DFT results

| Compound | Case | Theory | Remark | Initial-state Ga 1s core-level binding energy shift relative to the Ga average in the defect-free film [eV] | Initial-state Ga 1s core-level binding energy shift relative to the same atom in the defect-free structure [eV] |
|---|---|---|---|---|---|
| amorphous InGaZnO4 | Ga atom (neighbours O at 1.91, 1.93, 2.05, 2.07 and 2.13 Å; H at 1.62 Å; nearest metal In at 2.97 Å; 1.62 Å from the defect) at an O vacancy holding one H (charge -1; as H on metal; the missing O was bonded to 3 In and 1 Ga; nearest metals In at 1.6 Å, In at 1.8 Å, In at 2.2 Å, Zn at 3.5 Å and Ga at 3.6 Å) | DFT-r2SCAN | not checked against measurements; a learned potential made the glass; metals trap two of the electrons, and in HSE06 such forms are almost never as stable as charge +1; without the cell's charged background, about 0.2 eV higher per unit of positive charge; with the core hole its sign may differ | -0.18 | 0.09 |